Q: What does optB88-vdW give for Cu₅CaSi in P4/mmm?
A: The calculated band gap is 0.0 eV.

Q: What does DFT (PBEsol) give for AlIn₂PSb₂ in Cm?
A: The vt (polycrystal) is 2.310 km/s and the elastic-constant Debye temperature TD is 248.7 K.

Task: estimate the DFT (PBEsol) result for YZn2Ge in P4/mmm (remark: without LO-TO splitting).
Answer: ω_max(Γ) 226 cm-1

Q: What does DFT-LDA give for AgV₃ in Cmmm?
A: The atomic volume is 13 Å^3/atom.